Q: What does r2SCAN on r2SCAN+rVV10 geometries give for a surface Ga atom (bonded to 4 As; 1.6 Å below the surface's top heavy atom; one of 8 alike) of GaAs(100)-(2×2), ending in As dimers with one H each?
A: The Bader charge of Ga (ground state) is 0.68 e and the Bader charge of Ga (with the core hole, counting its charge) is 0.58 e.

Q: What does r²SCAN give for a vacancy of O next to interstitial H in beta-Ga2O3 [C2/m] (charge +1, on the O site with 3 Ga at 1.84 to 1.94 Å) (remark: the H fills the vacancy)?
A: The Bader charge of Ga (one atom 1.7 Å from the defect's centre) is 1.74 e, the Bader charge of Ga (mean over 2 atoms 2.2 Å from the defect's centre) is 1.94 e, the Bader charge of O (one atom 2.6 Å from the defect's centre) is -1.30 e, the Bader charge of O (mean over 3 atoms 2.8 Å from the defect's centre) is -1.30 e, the Bader charge of O (mean over 3 atoms 2.9 Å from the defect's centre) is -1.29 e and the Bader charge of O (mean over 4 atoms 3.0 Å from the defect's centre) is -1.29 e.